ZrNbCN in P4/mmm, neutral N vacancy, 32-atom cell, from the pure elements; PBEsol; ΔE_f: 3.2 eV
ReVMo₂S₈ in Pmm2, No. 25, neutral antisite Mo on the S sublattice (next to 2 Mo and 1 Re), 24-atom cell, chemical potentials of the pure elements; SCAN (remark: doubtful: it includes the strain energy of another functional's geometry); ΔE_f: 2.8 eV